Calculated properties

4H-carborundum, defect pair of substitutional Mg on the Si site and a missing C atom, polytype 4H, total charge Q = 0, local symmetry Cs | r2SCAN | average Mg–C bond length over 3 bonds to the defect Mg 2.086 Å | total spin moment m_spin 0 Bohr magnetons